DFT results

Crystal, Case, Method, Minimum bond distance r_min(Al–O) [Å], Al-O bond length (max) [Å], Distance from surface Al to the bonded O atom of the adsorbate [Å]
clean α-Al2O3(0001), "surface Al atom (bonded to 3 O, and to O of the adsorbate; 0.3 Å above the adsorbate-free surface's top heavy atom) beside intact adsorbed EtOH, coverage = 0.73/nm2", r2SCAN+rVV10, 1.71, 1.72, 1.90